First-principles data

## Sr2Pt3ZnGa4 [P-4m2]
r2SCAN results
states at Fermi level with spin-orbit coupling: 0.47 per eV per atom